Calculated properties

crystal, system, method, remark, adsorption energy ΔE_ads of the unreacted species (more negative = more strongly bound) [eV], reaction energy from separated reactants to product [eV], reaction energy from separated reactants to product at the most favorable site found [eV]
α-cristobalite SiO2(101) at a single-silanol coverage of 4.9 groups/nm², "etch step (*O)2Si(OH)2 + HF(g) → (*O)SiF(OH)2 + *OH (HF breaking the Si-O back bond; once the site has reacted with 1 H2O), periodic slab with a lateral area of 1.63 nm²", rev-vdW-DF2//r2SCAN+rVV10, not checked against measurements, -0.65, -0.37, -0.56